Calculated properties

amorphous SiO₂ film surface with an areal OH density of 4.1/nm², reaction O-H* + HfCp2Cl2 → O-Hf(C5H5)Cl2* + CpH (HfCp2Cl2 = dichlorobis(cyclopentadienyl)hafnium) at a full inhibitor layer of acetic acid (bound by AcOH + OH* → C2H3O2* + H2O; 3.4 per nm²), A = 1.45 nm², P = 10 Pa / transition-state theory on ωB97M-V//r²SCAN+rVV10 (remark: not checked against measurements; a spectator ligand has slipped on or left its metal; one patch of a glass that a learned potential made; the slab has a lower form; with estimated vibrations) / log10 of the site-normalized net reaction rate in s⁻¹ at 150 °C, with competing channels neglected: -34.4 / log10 of the site-normalized net reaction rate in s⁻¹ at 250 °C, with competing channels neglected: -28.5 / log10 of the site-normalized net reaction rate in s⁻¹ at 350 °C, with competing channels neglected: -24.4